| Crystal | Space group | Functional | D(E) averaged from about 0.4 eV below to about 0.4 eV above E_F [states/eV per atom] |
|---|---|---|---|
| Cu2GeS3 | Imm2, No. 44 | vdW-DF | 0.126 |